First-principles data

1. KSnBr3 [R3c]: r2SCAN, of the electrons alone, at long wavelengths linear birefringence 0.072, refraction index 2.029
2. orthorhombic Ca3GeBr2 [#71]: r2SCAN, of the electrons alone, at long wavelengths linear birefringence 0.601, refraction index 2.778
3. orthorhombic Cs3SbO4 [#62]: r2SCAN, of the electrons alone, at long wavelengths linear birefringence 0.006, refraction index 1.697
4. trigonal KAsF6 [#156]: r2SCAN, of the electrons alone, at long wavelengths linear birefringence 0.001, refraction index 1.360
5. monoclinic BiSBr [#12]: r2SCAN, of the electrons alone linear birefringence 0.631, refraction index 2.676
6. tetragonal KClF [#139]: HSE06, of the electrons alone, at long wavelengths linear birefringence 0.300, refraction index 1.503
7. triclinic Ca2(CN2)F2 [#2]: HSE06, of the electrons alone, at long wavelengths linear birefringence 0.307, refraction index 1.664
8. SnGeTe2 [Cm]: r2SCAN, of the electrons alone, at long wavelengths linear birefringence 0.518, refraction index 6.280
9. orthorhombic NaBi(CO3)2 [#26]: HSE06, of the electrons alone, at long wavelengths linear birefringence 0.175, refraction index 1.791
10. tetragonal MgGaAlSe4 [#82]: r2SCAN, of the electrons alone, at long wavelengths linear birefringence 0.048, refraction index 2.339
11. AgCuSb2S4 [Pmn21]: r2SCAN, of the electrons alone, at long wavelengths linear birefringence 0.268, refraction index 3.331
12. trigonal MgBe3Ge2O8 [#143]: r2SCAN, of the electrons alone, at long wavelengths linear birefringence 0.048, refraction index 1.548